AlLa3S7Zn [P6_3]
functional: DFT-r2SCAN
elastic constant C$_{11}$: 111 GPa
elastic constant C$_{12}$: 34.7 GPa
elastic constant C$_{13}$: 47.6 GPa
elastic constant C$_{33}$: 63.8 GPa
elastic constant C$_{44}$: 32.7 GPa